Computed values

| Formula | Case | Functional | Remark | Result |
|---|---|---|---|---|
| pristine ruthenium (0001) substrate | C atom (bonded to H, N and 2 C; C-N 1.44 Å, C-C 1.52 Å) of intact adsorbed SiH3(NiPr2), coverage 0.99 per nm² | RPBE ΔSCF on r2SCAN+rVV10 geometries | not checked against measurements; at best metastable, as a reacted form is lower | core-level C 1s binding-energy shift (relative to C bonded to H, N and 2 C in gaseous SiH3(NiPr2), after adding the adsorbate-free surface's work function) -1.07 eV |
| (101) face of alpha-cristobalite SiO₂ carrying 4.9 hydroxyls per square nanometre as single silanols | C atom (in C12H29HfN3; bonded to 2 H, N and C; one of 5 alike) of the adsorbed product of the step O-Hf(NEt2)3* + H → O-Hf(NEt2)2(NEtCHMe)* + H2 (earlier: Hf(NEt2)4 binds at O-H and loses NEt2 as HNEt2), coverage 0.61 per nm² | r2SCAN ΔSCF on r2SCAN+rVV10 geometries | not checked against measurements; the product may have lower forms | core-level C 1s binding-energy shift (relative to C bonded to 2 H, N and C in gaseous Hf(NEt2)4) 0.12 eV; initial-state part of the C 1s shift (relative to C bonded to 2 H, N and C in gaseous Hf(NEt2)4) 0.55 eV; final-state (screening) part of the C 1s shift (relative to C bonded to 2 H, N and C in gaseous Hf(NEt2)4) -0.43 eV |